First-principles data

When Mo((CH3)3CN)2(N(CH3)2)2 adsorbed on Mo(110) is calculated with detailed balance with unit sticking on rev-vdW-DF2 (remark: this method missed its lab check on binding energies), the log10 of the desorption rate constant in s⁻¹ (200 °C) is -26.5, the log10 of the desorption rate constant in s⁻¹ (300 °C) is -17.8 and the log10 of the desorption rate constant in s⁻¹ (400 °C) is -11.6.
When SiI4 adspecies on the Si termination of TaSi2(10-12) is calculated with detailed balance with unit sticking on optB88-vdW//rev-vdW-DF2 (remark: the same calculation in rev-vdW-DF2 missed its lab check on binding energies; some starts fell apart, so it may be short-lived), the log10 of the desorption rate constant in s⁻¹ (200 °C) is 8.3, the log10 of the desorption rate constant in s⁻¹ (300 °C) is 9.7 and the log10 of the desorption rate constant in s⁻¹ (400 °C) is 10.7.
We ran detailed balance with unit sticking on RPBE//rev-vdW-DF2 on SiH3Cl/W(110) (remark: the same calculation in rev-vdW-DF2 missed its lab check on binding energies; some starts fell apart, so it may be short-lived) and found that its log10 of the desorption rate constant in s⁻¹ (200 °C) is -5.4, its log10 of the desorption rate constant in s⁻¹ (300 °C) is -1.5 and its log10 of the desorption rate constant in s⁻¹ (400 °C) is 1.1.
We ran detailed balance with unit sticking on rev-vdW-DF2 on SiH3Br adsorbed on Si-terminated Mo5Si3(110) (remark: this method missed its lab check on binding energies) and found that its log10 of the desorption rate constant in s⁻¹ (200 °C) is 2.5, its log10 of the desorption rate constant in s⁻¹ (300 °C) is 5.0 and its log10 of the desorption rate constant in s⁻¹ (400 °C) is 6.6.
We ran detailed balance with unit sticking on r2SCAN+rVV10//rev-vdW-DF2 on adsorbed CH3Cl on the Si-terminated (011) facet of IrSi (axes chosen so that b < a < c) (remark: the same calculation in rev-vdW-DF2 missed its lab check on binding energies) and found that its log10 of the desorption rate constant in s⁻¹ (200 °C) is 9.0, its log10 of the desorption rate constant in s⁻¹ (300 °C) is 10.0 and its log10 of the desorption rate constant in s⁻¹ (400 °C) is 10.6.
We ran detailed balance with unit sticking on r2SCAN+rVV10//rev-vdW-DF2 on N2H4/Ru(0001) (remark: the same calculation in rev-vdW-DF2 missed its lab check on binding energies) and found that its log10 of the desorption rate constant in s⁻¹ (200 °C) is -2.5, its log10 of the desorption rate constant in s⁻¹ (300 °C) is 0.9 and its log10 of the desorption rate constant in s⁻¹ (400 °C) is 3.2.
We ran detailed balance with unit sticking on optB88-vdW//rev-vdW-DF2 on SiH3N(CH3)2 adsorbed on Si-terminated tetragonal MoSi2(112) (remark: the same calculation in rev-vdW-DF2 missed its lab check on binding energies) and found that its log10 of the desorption rate constant in s⁻¹ (200 °C) is 5.0, its log10 of the desorption rate constant in s⁻¹ (300 °C) is 7.2 and its log10 of the desorption rate constant in s⁻¹ (400 °C) is 8.7.
We ran detailed balance with unit sticking on rev-vdW-DF2 on AlF3/Rh(211) (remark: this method missed its lab check on binding energies) and found that its log10 of the desorption rate constant in s⁻¹ (200 °C) is -1.5, its log10 of the desorption rate constant in s⁻¹ (300 °C) is 1.5 and its log10 of the desorption rate constant in s⁻¹ (400 °C) is 3.6.
When the cyclic fragment cyclo[CH2CH2CH2CH2CHCH] adsorbed on Si-terminated WSi2(112) in its tetragonal form is calculated with detailed balance with unit sticking on optB88-vdW//rev-vdW-DF2 (remark: the same calculation in rev-vdW-DF2 missed its lab check on binding energies), the log10 of the desorption rate constant in s⁻¹ (200 °C) is 4.2, the log10 of the desorption rate constant in s⁻¹ (300 °C) is 6.6 and the log10 of the desorption rate constant in s⁻¹ (400 °C) is 8.2.
We ran detailed balance with unit sticking on r2SCAN+rVV10//rev-vdW-DF2 on Ir(CH2CHCH2)(CO)3 on the mixed aluminum/iridium-terminated IrAl (110) surface (remark: the same calculation in rev-vdW-DF2 missed its lab check on binding energies; some starts fell apart, so it may be short-lived) and found that its log10 of the desorption rate constant in s⁻¹ (200 °C) is -22.7, its log10 of the desorption rate constant in s⁻¹ (300 °C) is -15.3 and its log10 of the desorption rate constant in s⁻¹ (400 °C) is -10.1.
We ran detailed balance with unit sticking on optB88-vdW//rev-vdW-DF2 on adsorbed cyclo-CH2CH2CH2CH2CHCH on the (0001) surface of cobalt (remark: the same calculation in rev-vdW-DF2 missed its lab check on binding energies) and found that its log10 of the desorption rate constant in s⁻¹ (200 °C) is 6.8, its log10 of the desorption rate constant in s⁻¹ (300 °C) is 8.7 and its log10 of the desorption rate constant in s⁻¹ (400 °C) is 9.9.
When RuCl4 on the Ru/Si-terminated CsCl-type RuSi(110) surface is calculated with detailed balance with unit sticking on r2SCAN+rVV10//rev-vdW-DF2 (remark: the same calculation in rev-vdW-DF2 missed its lab check on binding energies; may be bound too weakly, as this method favours another spin), the log10 of the desorption rate constant in s⁻¹ (200 °C) is -29.9, the log10 of the desorption rate constant in s⁻¹ (300 °C) is -21.6 and the log10 of the desorption rate constant in s⁻¹ (400 °C) is -15.8.
When AlHCl2 adsorbed on Al-terminated Al3Ti(110) is calculated with detailed balance with unit sticking on r2SCAN+rVV10//rev-vdW-DF2 (remark: the same calculation in rev-vdW-DF2 missed its lab check on binding energies), the log10 of the desorption rate constant in s⁻¹ (200 °C) is -4.8, the log10 of the desorption rate constant in s⁻¹ (300 °C) is -1.1 and the log10 of the desorption rate constant in s⁻¹ (400 °C) is 1.6.
When adsorbed CH3CH2CH3 on the Al-terminated γ-TiAl(110) surface is calculated with detailed balance with unit sticking on optB88-vdW//rev-vdW-DF2 (remark: the same calculation in rev-vdW-DF2 missed its lab check on binding energies), the log10 of the desorption rate constant in s⁻¹ (200 °C) is 12.0, the log10 of the desorption rate constant in s⁻¹ (300 °C) is 12.4 and the log10 of the desorption rate constant in s⁻¹ (400 °C) is 12.7.
We ran detailed balance with unit sticking on optB88-vdW//rev-vdW-DF2 on Ru(chd)(CO)3 adsorbed on Al-terminated RuAl(100) (chd: 1,3-cyclohexadiene) (remark: the same calculation in rev-vdW-DF2 missed its lab check on binding energies; an adsorbed state has a lower form, perhaps behind a barrier) and found that its log10 of the desorption rate constant in s⁻¹ (200 °C) is 4.8, its log10 of the desorption rate constant in s⁻¹ (300 °C) is 7.3 and its log10 of the desorption rate constant in s⁻¹ (400 °C) is 9.1.
When H2O/Pt(111) is calculated with detailed balance with unit sticking on rev-vdW-DF2 (remark: this method missed its lab check on binding energies), the log10 of the desorption rate constant in s⁻¹ (200 °C) is 11.0, the log10 of the desorption rate constant in s⁻¹ (300 °C) is 11.5 and the log10 of the desorption rate constant in s⁻¹ (400 °C) is 11.9.
When AlH2(iPr-amd) adsorbed on Al/Ni-terminated NiAl(110) (iPr-amd: N,N'-diisopropylacetamidinate) is calculated with detailed balance with unit sticking on optB88-vdW//rev-vdW-DF2 (remark: the same calculation in rev-vdW-DF2 missed its lab check on binding energies), the log10 of the desorption rate constant in s⁻¹ (200 °C) is -4.9, the log10 of the desorption rate constant in s⁻¹ (300 °C) is -0.9 and the log10 of the desorption rate constant in s⁻¹ (400 °C) is 1.9.
When adsorbed HF on the Ni-terminated (100) surface of δ-Ni2Si (axis convention b < a < c) is calculated with detailed balance with unit sticking on rev-vdW-DF2 (remark: this method missed its lab check on binding energies), the log10 of the desorption rate constant in s⁻¹ (200 °C) is 11.5, the log10 of the desorption rate constant in s⁻¹ (300 °C) is 11.9 and the log10 of the desorption rate constant in s⁻¹ (400 °C) is 12.2.
When Ir(CH2CHCHCH2)Cp adsorbed on Ir(111) is calculated with detailed balance with unit sticking on r2SCAN+rVV10//rev-vdW-DF2 (remark: the same calculation in rev-vdW-DF2 missed its lab check on binding energies), the log10 of the desorption rate constant in s⁻¹ (200 °C) is 3.9, the log10 of the desorption rate constant in s⁻¹ (300 °C) is 6.4 and the log10 of the desorption rate constant in s⁻¹ (400 °C) is 8.0.
When adsorbed C2H2 on Ni–Si-terminated NiSi(010) (lattice constants ordered b < a < c) is calculated with detailed balance with unit sticking on RPBE//rev-vdW-DF2 (remark: the same calculation in rev-vdW-DF2 missed its lab check on binding energies), the log10 of the desorption rate constant in s⁻¹ (200 °C) is -4.9, the log10 of the desorption rate constant in s⁻¹ (300 °C) is -1.1 and the log10 of the desorption rate constant in s⁻¹ (400 °C) is 1.6.
We ran detailed balance with unit sticking on RPBE//rev-vdW-DF2 on atomic F adsorbed on Si/Ti-terminated C54-TiSi2(131) (axes a < b < c) (remark: the same calculation in rev-vdW-DF2 missed its lab check on binding energies) and found that its log10 of the desorption rate constant in s⁻¹ (200 °C) is -43.2, its log10 of the desorption rate constant in s⁻¹ (300 °C) is -33.2 and its log10 of the desorption rate constant in s⁻¹ (400 °C) is -26.1.
When CH3N(CH3)CH2CHNCH3 adspecies on the Si termination of CoSi2(111) is calculated with detailed balance with unit sticking on r2SCAN+rVV10//rev-vdW-DF2 (remark: the same calculation in rev-vdW-DF2 missed its lab check on binding energies), the log10 of the desorption rate constant in s⁻¹ (200 °C) is -5.2, the log10 of the desorption rate constant in s⁻¹ (300 °C) is -0.9 and the log10 of the desorption rate constant in s⁻¹ (400 °C) is 2.2.
When CH3CH2I/Ni(111) is calculated with detailed balance with unit sticking on rev-vdW-DF2 (remark: this method missed its lab check on binding energies), the log10 of the desorption rate constant in s⁻¹ (200 °C) is 4.9, the log10 of the desorption rate constant in s⁻¹ (300 °C) is 6.8 and the log10 of the desorption rate constant in s⁻¹ (400 °C) is 8.1.
When HCHO on the mixed nitrogen/titanium-terminated TiN (100) surface is calculated with detailed balance with unit sticking on rev-vdW-DF2 (remark: this method missed its lab check on binding energies), the log10 of the desorption rate constant in s⁻¹ (200 °C) is 4.2, the log10 of the desorption rate constant in s⁻¹ (300 °C) is 6.4 and the log10 of the desorption rate constant in s⁻¹ (400 °C) is 7.9.